Computed values

1. SnTi2S2Se4 in P3m1: r2SCAN+rVV10 ΔH<sub>f</sub> -1.06 eV per atom
2. WNa<sub>2</sub>Br<sub>6</sub> in Fm-3m: LDA ΔH<sub>f</sub> -1.09 eV per atom